Q: What does transition-state theory on r²SCAN+rVV10 give for the reaction [C2H3O2]* + MoOCl4 → Cl* + [C2H3O2]MoOCl3* at a full inhibitor layer of acetic acid (bound by AcOH → C2H3O2* + ½ H2; 7.4 per nm²) on clean (110) surface of tungsten (A = 1.48 nm², P = 10 Pa) (remark: not checked against measurements; each molecule is taken to wait as the bound ion; from a constrained structure, not a true saddle; its electronic state is in doubt; the adsorbed precursor is ionized, so this holds only at about one per cell; with estimated vibrations)?
A: The log10 of the prefactor of the reaction from the adsorbed state in s⁻¹ at 400 °C is 11.8 and the decadic logarithm of the rate coefficient in s⁻¹ for reaction out of the adsorbed state at 400 °C is -19.7.

Task: estimate the transition-state theory on r²SCAN+rVV10 result for the reaction Si3H8 → SiH(SiH3)2* + H* on amorphous Al$_{2}$O$_{3}$ film surface with an areal OH density of 7.2/nm² (A = 1.11 nm², P = 10 Pa) (remark: this method missed its lab check on sticking probabilities; a higher saddle may lie on the way; includes a surface proton's move; one patch of a glass that a learned potential made; the slab has a lower form; with estimated vibrations).
Answer: log10 of the prefactor of the reaction from the adsorbed state in s⁻¹ at 250 °C 11.4 and decadic logarithm of the rate coefficient in s⁻¹ for reaction out of the adsorbed state at 250 °C -2.6

Task: estimate the transition-state theory on r²SCAN+rVV10 result for the reaction O-H* + HfCpCl3 → O-HfCl3* + CpH (HfCpCl3 = trichloro(cyclopentadienyl)hafnium) on amorphous SiO2 with 4.1 OH per nm² (1.45 nm² cell, gas at 10 Pa) (remark: this method missed its lab check on sticking probabilities; one patch of a glass that a learned potential made; the adsorbed and transition states count from slightly different forms of the surface; the reference surface relaxed to a lower form; the slab has a lower form; with estimated vibrations).
Answer: log10 of the prefactor of the reaction from the adsorbed state in s⁻¹ at 250 °C 12.6 and decadic logarithm of the rate coefficient in s⁻¹ for reaction out of the adsorbed state at 250 °C 2.8

Task: estimate the transition-state theory on r²SCAN+rVV10 result for the reaction [C6H6N]* + TaCl5 → Cl* + [C6H6N]TaCl4 at a full inhibitor layer of aniline (bound by aniline → C6H6N* + ½ H2; 5.4 per nm²) on bare Cu(111) (1.48 nm² cell, gas at 10 Pa) (remark: not checked against measurements; a lower path may exist; an inhibitor lifts off the surface, over an unknown barrier; from a constrained structure, not a true saddle; the top may be a constrained point on the way into the layer; with estimated vibrations).
Answer: log10 of the prefactor of the reaction from the adsorbed state in s⁻¹ at 400 °C 12.8 and decadic logarithm of the rate coefficient in s⁻¹ for reaction out of the adsorbed state at 400 °C -35.1

Q: What does transition-state theory on r²SCAN+rVV10 give for the reaction [C5H4N]* + Ru(PhEt)(Et-chd) → [C5H4N]Ru(PhEt)* + Et-chd (Ru(PhEt)(Et-chd) = (1-ethyl-1,4-cyclohexadiene)(ethylbenzene)ruthenium) at a full inhibitor layer of pyridine (bound by pyridine → C5H4N* + ½ H2; 4.5 per nm²), less one molecule per cell, on bare TiN(100) (1.78 nm² cell, gas at 10 Pa) (remark: not checked against measurements; from a constrained structure, not a true saddle; its electronic state is in doubt; with estimated vibrations)?
A: The log10 of the prefactor of the reaction from the adsorbed state in s⁻¹ at 250 °C is 13.9 and the decadic logarithm of the rate coefficient in s⁻¹ for reaction out of the adsorbed state at 250 °C is -36.6.

Q: What does transition-state theory on r²SCAN+rVV10 give for the reaction MoO2Cl2 → MoOCl2* + O* at a full inhibitor layer of acetic acid (bound by AcOH → C2H3O2* + ½ H2; 7.6 per nm²) on clean (0001) surface of ruthenium (A = 1.57 nm², P = 10 Pa) (remark: not checked against measurements; the adsorbed precursor is ionized, so this holds only at about one per cell; the inhibitors move aside, over an unknown barrier; with estimated vibrations)?
A: The log10 of the prefactor of the reaction from the adsorbed state in s⁻¹ at 400 °C is 12.3 and the decadic logarithm of the rate coefficient in s⁻¹ for reaction out of the adsorbed state at 400 °C is -4.9.

Q: What does transition-state theory on r²SCAN+rVV10 give for the reaction MoCl5 → MoCl4* + Cl* at a full inhibitor layer of acetylacetone (enol) (bound by Hacac + OH* → C5H7O2* + H2O; 2.8 per nm²), less one molecule per cell, on (0001) surface of wurtzite CoO bearing 5.7 bridging OH groups per square nanometre, representing cobalt native oxide (A = 1.40 nm², P = 10 Pa) (remark: not checked against measurements; with estimated vibrations)?
A: The log10 of the prefactor of the reaction from the adsorbed state in s⁻¹ at 400 °C is 13.2 and the decadic logarithm of the rate coefficient in s⁻¹ for reaction out of the adsorbed state at 400 °C is 4.1.

Q: What does transition-state theory on r²SCAN+rVV10 give for the reaction OctPO3H2 → C8H18O3P* + H* (by C-H scission; OctPO3H2 = octylphosphonic acid) on clean (110) surface of molybdenum (A = 1.54 nm², P = 10 Pa) (remark: this method missed its lab check on sticking probabilities; crowded by its periodic images; with estimated vibrations)?
A: The log10 of the prefactor of the reaction from the adsorbed state in s⁻¹ at 250 °C is 12.9 and the decadic logarithm of the rate coefficient in s⁻¹ for reaction out of the adsorbed state at 250 °C is 7.0.

Q: What does transition-state theory on r²SCAN+rVV10 give for the reaction SiMe2(NMe2)2 → SiMe2(NMe2)* + NMe2* (SiMe2(NMe2)2 = bis(dimethylamino)dimethylsilane) on native oxide of molybdenum, modeled as amorphous MoO$_{3}$ with 4.1 OH per nm² (A = 1.46 nm², P = 10 Pa) (remark: this method missed its lab check on sticking probabilities; a structure isn't fully relaxed; an electron probably moves on adsorption; one patch of a glass that a learned potential made; the adsorbed molecule is an ion; with estimated vibrations)?
A: The log10 of the prefactor of the reaction from the adsorbed state in s⁻¹ at 250 °C is 12.1 and the decadic logarithm of the rate coefficient in s⁻¹ for reaction out of the adsorbed state at 250 °C is 1.3.

Q: What does transition-state theory on r²SCAN+rVV10 give for the reaction MoCl5 → MoCl4* + Cl* at a full inhibitor layer of butylphosphonic acid (bound by BuPO3H2 + OH* → PC4H10O3* + H2O; 1.4 per nm²) on amorphous WO$_{3}$ with 4.1 OH/nm² (model of the native oxide on W) (A = 1.46 nm², P = 10 Pa) (remark: not checked against measurements; from a constrained structure, not a true saddle; one patch of a glass that a learned potential made; with estimated vibrations)?
A: The log10 of the prefactor of the reaction from the adsorbed state in s⁻¹ at 400 °C is 13.2 and the decadic logarithm of the rate coefficient in s⁻¹ for reaction out of the adsorbed state at 400 °C is 10.9.

Q: What does transition-state theory on r²SCAN+rVV10 give for the reaction [C5H13O2Si]* + Ru(EtCp)2 → EtCp* + [C5H13O2Si]Ru(EtCp)* (Ru(EtCp)2 = bis(ethylcyclopentadienyl)ruthenium) at a full inhibitor layer of trimethoxy(propyl)silane (bound by Si(nPr)(OMe)3 + H* → SiC5H13O2* + CH4O; 2.5 per nm²) on amorphous HfO$_{2}$ film surface with an areal OH density of 6.7/nm² (A = 1.19 nm², P = 10 Pa) (remark: not checked against measurements; from a constrained structure, not a true saddle; one patch of a glass that a learned potential made; with estimated vibrations)?
A: The log10 of the prefactor of the reaction from the adsorbed state in s⁻¹ at 250 °C is 12.5 and the decadic logarithm of the rate coefficient in s⁻¹ for reaction out of the adsorbed state at 250 °C is -33.9.

Task: estimate the transition-state theory on r²SCAN+rVV10 result for the reaction [C5H7O2]* + Ru(dmpd)2 → dmpd* + [C5H7O2]Ru(dmpd) (Ru(dmpd)2 = bis(2,4-dimethylpentadienyl)ruthenium) at a full inhibitor layer of acetylacetone (enol) (bound by Hacac + NH2* → C5H7O2* + NH3; 3.4 per nm²), less one molecule per cell, on a-Si$_{3}$N$_{4}$ with an areal density of 4.3 per nm² for NH$_{2}$ and 4.3 per nm² for NH (A = 1.16 nm², P = 10 Pa) (remark: not checked against measurements; from a constrained structure, not a true saddle; its edge-sharing tetrahedra may be unusually reactive; one patch of a glass that a learned potential made; the slab has a lower form; with estimated vibrations).
Answer: log10 of the prefactor of the reaction from the adsorbed state in s⁻¹ at 250 °C 12.9 and decadic logarithm of the rate coefficient in s⁻¹ for reaction out of the adsorbed state at 250 °C -55.7

Q: What does transition-state theory on r²SCAN+rVV10 give for the reaction O-H* + Hf(NMe2)4 → O-Hf(NMe2)3* + HNMe2 (Hf(NMe2)4 = tetrakis(dimethylamido)hafnium) at a full inhibitor layer of butylphosphonic acid (bound by BuPO3H2 + OH* → PC4H10O3* + H2O; 3.4 per nm²) on amorphous TiO$_{2}$ film surface with an areal OH density of 4.1/nm² (A = 1.46 nm², P = 10 Pa) (remark: not checked against measurements; from a constrained structure, not a true saddle; one patch of a glass that a learned potential made; with estimated vibrations)?
A: The log10 of the prefactor of the reaction from the adsorbed state in s⁻¹ at 250 °C is 9.2 and the decadic logarithm of the rate coefficient in s⁻¹ for reaction out of the adsorbed state at 250 °C is -49.0.

Task: estimate the transition-state theory on r²SCAN+rVV10 result for the reaction Ru(tmm)(CO)3 → Ru(tmm)(CO)2* + CO (Ru(tmm)(CO)3 = tricarbonyl(trimethylenemethane)ruthenium) at a full inhibitor layer of 3-hexyne (bound by hexyne + H* → C6H11*; 3.0 per nm²), less one molecule per cell, on hydroxylated monoclinic ZrO2(-111), with 4.5 bridging OH per nm² (1.33 nm² cell, gas at 10 Pa) (remark: not checked against measurements; an unconfirmed saddle; the reference layer relaxed to a lower form; with estimated vibrations).
Answer: log10 of the prefactor of the reaction from the adsorbed state in s⁻¹ at 250 °C 13.8 and decadic logarithm of the rate coefficient in s⁻¹ for reaction out of the adsorbed state at 250 °C -7.3

Task: estimate the transition-state theory on r²SCAN+rVV10 result for the reaction SiMe2(NMe2)2 → SiMe2(NMe2)* + NMe2* (SiMe2(NMe2)2 = bis(dimethylamino)dimethylsilane) on amorphous Ta$_{2}$O$_{5}$ film surface with an areal OH density of 4.7/nm² (A = 1.27 nm², P = 10 Pa) (remark: this method missed its lab check on sticking probabilities; one patch of a glass that a learned potential made; the slab has a lower form; with estimated vibrations).
Answer: log10 of the prefactor of the reaction from the adsorbed state in s⁻¹ at 250 °C 14.5 and decadic logarithm of the rate coefficient in s⁻¹ for reaction out of the adsorbed state at 250 °C 4.0